Calculated properties

* YSc4Al2N7 (space group I4mm): SevenNet-l3i5 (machine-learned potential) mean atomic volume 11.4 Å³ per atom
* YInO2Se (space group P2/m), pressurized to 10 GPa: GGA-PBE mean atomic volume 17.3 Å³ per atom
* Bi4O3S3 (space group C2): PBE+D3(BJ) (remark: without LO-TO splitting) highest-frequency Γ mode without LO–TO splitting 412 cm^-1
* MoSSe, sheet, -0.75% uniaxial strain in its plane, at right angles to a shortest lattice vector: GGA-PBEsol calculated energy band gap 1.71 eV
* chromium nitride (space group P63mc): AM05 density of states within about 0.4 eV of the Fermi energy 0.633 states/eV per atom
* 15R-zinc sulfide, initialized in form 2 of R3m: GGA-PBE D_calc 4.007 g cm⁻³, avg. NN distance rNN 2.357 Å, length of lattice vector a 3.849 Å, lattice parameter c 47.22 Å, minimum pair distance r_min around Zn sites 2.357 Å; vs observed: a = 3.82, c = 46.8 Å (15R, hexagonal axes); ZnS (phase not stated): density 4.088 g/cm³ (single crystal, 300 K)
* TiMo2C3 (space group P-6m2), (0001) plane strained biaxially by +1.5%: GGA-PBEsol density of states within about 0.4 eV of the Fermi energy 0.461 states/eV per atom
* WNbS2Te2 (space group P-6m2): LDA density of states within about 0.2 eV of the Fermi energy 0.655 states/eV per atom